First-principles data

| formula | space group | case | functional | remark | result |
|---|---|---|---|---|---|
| beta-gallium sesquioxide | No. 12 | magnesium–indium complex (Mg_Ga–In_Ga), charge +1, spin 1, on the Ga site with 6 O at a mean 2.00 Å and the Ga site with 6 O at a mean 2.00 Å, about C1 symmetry, nucleus: Mg with 6 O at 1.96 to 2.15 Å, part of the defect, 2.15 Å from the atom with the most spin | r²SCAN on HSE06 geometries | the isotropic part lacks core polarization | isotropic ²⁵Mg hyperfine coupling a 1.93 MHz; axial ²⁵Mg hyperfine coupling b (A∥ = a + 2b) 0.09 MHz |
| N in place of O with additional H near the interface of amorphous SiO2 atop amorphous InGaZnO4 in model 2 | - | 1.8 Å into the amorphous SiO2 from interface 1 | TASK | one site in one model; one charge is only metastable; the passivant doesn't stay bonded at the defect; includes a wider rearrangement of the stack; an unsure charge correction; the same calculation in HSE06 missed its lab check | transition level above valence band of amorphous InGaZnO4 (+4/0) -0.18 eV |
| α-cristobalite SiO2(101) with 4.9 single silanols per nm² | - | one impact of a neutral 25 eV Ar atom, incident along the normal, aimed at a point 0.1 Å from the highest Si atom, on a line that passes 0.87 Å from O at the top and 1.68 Å from H 0.1 Å above the top, slab at 0 K | r²SCAN molecular dynamics | not checked against measurements; a longer run might end differently; one trajectory, not a mean | number of the slab's bonds left broken 0.00 |
| clean Ge(100)-p(2×2) with buckled dimers | - | surface Ge atom (bonded to 3 Ge, and to N of the adsorbate; 0.6 Å below the adsorbate-free surface's top heavy atom) beside intact adsorbed HNMe2, coverage 0.78 per nm² | PBEsol ΔSCF on r²SCAN+rVV10 geometries | a 3p hole stands in for the 3d one | core-level Ge 3d5/2 binding energy (from the vacuum level of the adsorbate-free surface, calibrated to one measured line) 34.15 eV; core-level Ge 3d5/2 binding-energy shift (relative to the substrate's own line) 0.33 eV |
| amorphous InGaZnO4 surface with 6.9 OH groups per nm² | - | band of the O-H stretch of hydrogen-bonded OH bonded to Ga and In (the higher in wavenumber of 2 such; one mode per cell) at the reacting site after the step O-H* + MoO2Cl2 → O-MoO2Cl* + HCl, 1.2 nm² cell | r²SCAN+rVV10 | such values missed their lab check in r2SCAN+rVV10; one small patch, and a learned potential made the glass; the product may have lower forms | harmonic wavenumber 3409 cm-1; harmonic wavenumber with D in place of H 2486 cm-1 |
| GaAs | F-43m | ordered alloy with N on 1 of 8 As sites, neutral Ga8As7N cell of symmetry F-43m, in tension along [111], other stresses relaxed | r2SCAN | the structure may change to another form before the highest stress | shortest Ga-N distance (among the unstrained crystal's neighbours, at the highest stress) 1.94 Å; longest Ga-N distance (among the unstrained crystal's neighbours, at the highest stress) 4.18 Å; shortest Ga-As distance (among the unstrained crystal's neighbours, at the highest stress) 2.36 Å; longest Ga-As distance (among the unstrained crystal's neighbours, at the highest stress) 3.00 Å |
| fcc Cu Σ27 (115)[1-10] STGB with Mn | - | substituting for Cu, 1.0 solute atoms per nm² | r²SCAN + Landauer transport | this method missed its lab check on pure metals' clean boundaries; may depend on the cell's size; what a magnetic solute adds depends strongly on the functional; may not be converged; the boundary changed form in its last relaxation | specific resistance of one spin channel alone (spin up) 0.247 fΩ m²; specific resistance of one spin channel alone (spin down) 0.333 fΩ m² |
| hexagonal La2O3 | P-3m1 | Sb on La's site, charge -1, spin 1/2, about Cs symmetry, nucleus: O with 3 La at 2.28 to 2.33 Å, 3.02 Å from the atom with the most spin | HSE06 | this charge is never the stable one | principal ¹⁷O hyperfine value (smallest in size) -12.7 MHz; principal ¹⁷O hyperfine value (middle in size) -12.8 MHz; principal ¹⁷O hyperfine value (largest in size) -20.8 MHz; core-polarization part of the isotropic ¹⁷O hyperfine coupling 1.99 MHz |
| a-GaZnO (Ga:Zn = 2:1) | - | Ga atom (neighbours O at 1.91, 1.92, 2.11 and 2.17 Å; H at 1.54 Å; nearest metal Ga at 2.83 Å; 1.54 Å from the defect) at an O vacancy with one H 2.6 Å away (charge -1; as H on metal; the missing O was bonded to 3 Ga; the metals nearest to the vacant site are Ga at 1.4 Å, Ga at 1.6 Å, Ga at 2.2 Å, Ga at 3.4 Å and Zn at 3.4 Å) | HSE06 ΔSCF on r²SCAN geometries | not checked against measurements; a learned potential made the glass; metals trap two of the electrons; without the cell's charged background, about 0.2 eV higher per unit of positive charge | core-level Ga 2p binding-energy shift (relative to its element's mean in the defect-free film) 0.00 eV |
| the reaction Ni(CH3CH(CH3)NCHCHNC(CH3)CH3)* → Ni* + CH3CH(CH3)NCHCHNC(CH3)CH3* on Al-terminated Ni2Al3(10-11) | - | - | rev-vdW-DF2 | this method missed its lab check | activation barrier from the adsorbed reactant 0.51 eV |
| wurtzite gallium mononitride | No. 186 | cadmium–cadmium complex (Cd_Ga–Cd_Ga), in its lowest form at each charge | HSE06 | not checked against measurements | relaxation volume (charge -1, Fermi level at the valence band top) 16.9 Å³; relaxation volume (charge -1, Fermi level at the conduction band bottom) 10.8 Å³; slope of the formation energy with tensile biaxial strain in the (001) plane (charge -1, Fermi level at the valence band top) -337 meV/%; slope of the formation energy with tensile strain under uniaxial stress along [100] (charge -1, Fermi level at the valence band top, minimum over orientations) -122 meV/%; slope of the formation energy with tensile strain under uniaxial stress along [100] (charge -1, Fermi level at the valence band top, maximum over orientations) -111 meV/% |
| reaction Ru(acac)2(CO)2* → Ru(acac)2(CO)* + CO* on Al-terminated RuAl(100) precovered with 1.9 CH3CH(CH2)CH3 per nm² | - | 1.61 nm² cell, acac: acetylacetonate | harmonic transition-state theory on RPBE//rev-vdW-DF2 | may be too fast, as any rise to the separated fragments isn't counted | log10 of the forward rate constant in s⁻¹ (200 °C) -3.3; log10 of the forward rate constant in s⁻¹ (300 °C) -0.7; log10 of the forward rate constant in s⁻¹ (400 °C) 1.1; log10 of the reaction probability per collision from the gas (300 °C, if the layer doesn't block it) -14.0 |
| a-GaZnO (Ga:Zn = 1:2) | - | O atom (bonded to 1 Ga and 2 Zn; 3.71 Å from the defect) at interstitial H (charge -1; as a hydroxyl; nearest metals Ga at 2.5 Å, Zn at 2.6 Å, Ga at 2.7 Å, Zn at 2.7 Å and Zn at 2.7 Å) | r2SCAN | such values missed their lab check; a learned potential made the glass; metals trap two of the electrons, and in HSE06 such forms are almost never as stable as charge +1 | quadrupole coupling C_Q of ¹⁷O -5.52 MHz; field-gradient asymmetry η 0.77 |
| rearranged configuration of F- and NH-bearing amorphous Si3N4 | - | one impact of a neutral 25 eV H atom, incident along the normal, aimed at a point 0.1 Å from the highest Si atom, on a line that passes 0.69 Å from F 0.6 Å above the top and 0.10 Å from Si 0.8 Å below the top, slab at 0 K, at the moment of the greatest force on the projectile | PBEsol on r²SCAN geometries | not checked against measurements; one trajectory, not a mean; a learned potential made the glass | potential energy (relative to the slab at rest and the projectile far away) 19.23 eV |
| CdTe (F-43m) with Al on 6.25% of the Cd sites (9.0×10²⁰ cm⁻³) | - | periodic array of neutral dopants, at the undoped r2SCAN+rVV10 lattice, no spin-orbit coupling | TASK on r²SCAN geometries | the same calculation in HSE06 missed its lab check | calculated change in the band gap on doping (between the host-like band edges) -0.034 eV |
| gas-phase abstraction Ir(acac)3 + OH → Ir(CH3C(O)CHC(CH2)O)(acac)2 + H2O | - | acac: acetylacetonate | ωB97M-V//ωB97X-D3(BJ) | this method missed its lab check on activation energies | activation enthalpy at 298 K (from separated reactants, doublet path) -8.4 kJ/mol |